Computed values

crystal	theory	remark	barrier height from the separately adsorbed reactants [eV]
cyclo[C(CHCH)CCHCHCHCH](ads) + O(ads) → cyclo[C(CHCH)CCCHCHCH](ads) + OH(ads) on Mo(321)	optB88-vdW//rev-vdW-DF2	the same calculation in rev-vdW-DF2 missed its lab check	1.06
reaction Ru(CH2CHCHCH2)(CO)3* + O* → Ru(CO)3* + CH2CHCHCH2O* on the Ru(0001) surface	rev-vdW-DF2	this method missed its lab check; the saddle is only one stage's, and another may be higher; a much lower path may exist; DFT didn't follow the whole path	2.70